DFT results

With r2SCAN+rVV10, we obtain for As₈In₇RhS₃₂ (I4̄, no. 82) an atomic volume of 25.1 Å³ per atom.
With r2SCAN, we obtain for the Ga₅Pd₁₃ (401̄) surface (C2/m, no. 12) a surface energy of 1.48 J/m^2.
With r2SCANh, we obtain for HfTi7O16 (Immm) a net spin moment of 0.00 μ_B/atom.
Calculations on MgTe₄Y₂ (R3̄m, no. 166) with r2SCAN+rVV10 yield an E_f of -1.43 eV per atom.
With band alignment in G0W0 (on r2SCAN's bands), we obtain for the (001) surface of scheelite-type BaMoO4 (I41/a) a quasiparticle ionisation energy (IE) from G_0W_0 of 8.46 eV and a one-shot GW electron affinity at the most stable facet of 1.88 eV.
With r2SCAN, we obtain for In₃S₄ (I4̄3m, no. 217) a D_calc of 4.92 g/cm^3, an energy above the convex hull of competing phases of 79 meV/atom, an atomisation energy per atom of 3.39 eV per atom and a DOS at the Fermi level of 0.28 per eV per atom.
Calculations on 1T-ZrTe2 (P-3m1) with r2SCAN+D4 yield an elongation of the equilibrium crystal habit of 1, an equilibrium morphology flatness of 3.8, a percentage of total facet area from the dominant form in the equilibrium morphology of 60 %, a weighted surface energy γ̄ (Wulff shape) of 0.28 J/m^2, a formation energy ΔEf for a 5 nm crystallite of -0.970 eV per atom and a Wadell sphericity of the Wulff polyhedron of 0.71.
With r2SCAN, we obtain for Cu₇F₄₈PdSb₈ (C2/m, no. 12) an atomic volume of 15.9 Å³ per atom.
Calculations on Na24Er7BiBr48 (P-1) with r2SCAN+rVV10 yield an atomic volume of 28.4 Å³ per atom.
With r2SCAN+U, we obtain for CrIn₃O₆ (R3̄, no. 148) a theoretical direct gap Eg^dir of 1.84 eV.
With r2SCAN+rVV10, we obtain for AgCdInPo₃ (Cm, no. 8) a modulus of rigidity (G) of 10 GPa and a Young's modulus E of 27 GPa.
Calculations on O₃₂PdSn₄Sr₂₃ (P2/m, no. 10) (NM calculation) with r2SCANh yield a D_calc of 5.04 g/cm^3.